First-principles data

The band of the C-H stretch of CH3 bonded to N (the 2nd highest in wavenumber of 3 such; one mode per cell) at the reacting site after the step N-H* + Hf(NMe2)4 → N-Hf(NMe2)3* + HNMe2 on Si<sub>3</sub>N<sub>4</sub> (amorphous, surface NH<sub>2</sub>: 4.3 nm⁻², surface NH: 4.3 nm⁻²) (1.2 nm² cell) was studied in DFT (PBEsol) (remark: not checked against measurements; one small patch, and a learned potential made the glass; the product may have lower forms), where its IR intensity per cell from the dynamic dipole normal to the surface equals 1.0 km/mol.
A complex of Ge replacing Si and Sn replacing Si (Ge<sub>Si</sub>–Sn<sub>Si</sub>) in quartz (silica) [#154] (net spin 1 μB at charge -1 and 0 μB at charge -2) was studied in r2SCAN meta-GGA (remark: the same atoms are lower as another defect; such values missed their lab check), where its Franck–Condon energy E<sub>FC</sub> in final charge state -1, from the ground-state geometry of initial charge state -2 equals 1.43 eV, its Huang–Rhys factor in charge state -1, starting from the geometry of charge state -2 equals 42, its effective vibrational quantum ħΩ at charge -1 along the generalized coordinate Q between charge states -1 and -2 equals 28 meV, its Franck–Condon energy E<sub>FC</sub> in final charge state -2, from the ground-state geometry of initial charge state -1 equals 1.37 eV, its Huang–Rhys factor in charge state -2, starting from the geometry of charge state -1 equals 39 and its effective vibrational quantum ħΩ at charge -2 along the generalized coordinate Q between charge states -1 and -2 equals 28 meV.